Computed values

When $\mathrm{Ir_{Ge}}$ in orthorhombic MgGeN$_{2}$ (1 in every 8 substituted) is calculated with MS2 (remark: doubtful: it includes the strain energy of another functional's geometry), the substitution energy is 5.09 eV.
We ran HSE06 on $\mathrm{Hf_{Zr}}$ in ZrIr$_{5}$P in P4/mmm (1 in every 4 substituted) and found that its substitution energy is -0.12 eV.
When $\mathrm{Se_{O}}$ (next to 2 Al and 1 Ti) in β-Al$_{2}$TiO$_{5}$ (1 in every 30 substituted) is calculated with r2SCAN+rVV10 (remark: doubtful: the cell isn't fully relaxed), the substitution energy is 6.00 eV.
When $\mathrm{Mn_{Co}}$ in LaCoPdSb$_{2}$ in Cmme (1 in every 6 substituted) is calculated with r2SCAN (remark: doubtful), the substitution energy is 0.32 eV.
When Ag substituting for Mg (next to 6 Mg, 4 Sr and 2 Zn) in SrMg4Zn in Pmma (1 in 16) is calculated with PBEsol, the substitution energy is -0.04 eV.
When $\mathrm{S_{O}}$ (site 1 of 3) in keatite (SiO$_{2}$) (1 in every 24 substituted) is calculated with PBEsol, the substitution energy is 3.69 eV.
We ran PBEsol on $\mathrm{Hf_{Zr}}$ in MgZrPtAg in F$\bar{4}$3m (1 in every 8 substituted) and found that its substitution energy is 0.05 eV.
We ran LDA on $\mathrm{N_{C}}$ (site 2 of 5) in TiSi$_{3}$TaC$_{5}$ in P3m1 (1 in every 20 substituted) (remark: doubtful: it includes the strain energy of another functional's geometry) and found that its substitution energy is -2.11 eV.
We ran r2SCAN on $\mathrm{Pd_{Ni}}$ in L12 Ni$_{3}$Si (1 in every 24 substituted) and found that its substitution energy is 0.48 eV.
We ran WC on $\mathrm{Sn_{Ge}}$ in Sr$_{2}$Cu$_{3}$Ga$_{4}$Ge in P$\bar{4}$m2 (1 in every 4 substituted) (remark: doubtful: it includes the strain energy of another functional's geometry) and found that its substitution energy is 0.10 eV.
We ran optB88-vdW on $\mathrm{Ca_{Te}}$ in β-TeO$_{3}$ (1 in every 8 substituted) (remark: doubtful: it includes the strain energy of another functional's geometry) and found that its substitution energy is 1.58 eV.
When $\mathrm{Li_{Cu}}$ in YScAgCu in P4mm (1 in every 8 substituted) is calculated with BEEF-vdW, the substitution energy is 0.76 eV.
When $\mathrm{Au_{Co}}$ in PdCoO$_{2}$ delafossite (1 in every 7 substituted) is calculated with r2SCAN, the substitution energy is 6.05 eV.
When $\mathrm{Re_{In}}$ in wolframite-type InVO$_{4}$ in P2/c (1 in every 4 substituted) is calculated with HSE06 (remark: doubtful: it includes the strain energy of another functional's geometry), the substitution energy is 1.11 eV.
When $\mathrm{Fe_{Mn}}$ in LiMnPO$_{4}$ in Cmcm (1 in every 4 substituted) is calculated with BEEF-vdW (remark: not the ground state; doubtful: it includes the strain energy of another functional's geometry), the substitution energy is 1.26 eV.
We ran PBEsol on $\mathrm{Lu_{Pt}}$ (next to 10 Pt and 2 Ti) in TiPt$_{8}$ in I4/mmm (1 in every 24 substituted) (remark: doubtful) and found that its substitution energy is -2.39 eV.
We ran optB88-vdW on $\mathrm{Cd_{Zn}}$ in rock salt ZnO (1 in every 16 substituted) (remark: doubtful: it includes the strain energy of another functional's geometry) and found that its substitution energy is 0.93 eV.
When $\mathrm{Cd_{Pd}}$ (next to 4 Ag and 8 Pd) in Pd$_{3}$Ag in Cmmm (1 in every 27 substituted) is calculated with r2SCAN, the substitution energy is -1.10 eV.
When $\mathrm{Cs_{Ba}}$ (next to 4 Cl and 2 Si) in Ba$_{4}$SiCl$_{4}$ in C2/m (1 in every 12 substituted) is calculated with PBEsol (remark: doubtful), the substitution energy is 1.05 eV.
When Pd substituting for Pt (site 1 of 5) in VPt14Zn in P4/mmm (1 in 28) is calculated with PBEsol, the substitution energy is -0.27 eV.
We ran SCAN+rVV10 on Ir substituting for V in WV2O6 in P42/mnm (1 in 8) (remark: doubtful: it includes the strain energy of another functional's geometry) and found that its substitution energy is 5.45 eV.
We ran PBEsol on $\mathrm{Ti_{Y}}$ in YNiIn in P31m (1 in every 9 substituted) and found that its substitution energy is 0.99 eV.
When $\mathrm{Ca_{Mg}}$ in MgMnSn in P4/nmm (1 in every 8 substituted) is calculated with PBEsol, the substitution energy is -0.40 eV.
We ran HSE06 on $\mathrm{S_{Se}}$ in a sheet of CoSe (1 in every 18 substituted) (remark: doubtful: the cells may differ in a second way, such as a distortion that only some of them made, so their differences needn't come from the stated change) and found that its substitution energy is -0.59 eV.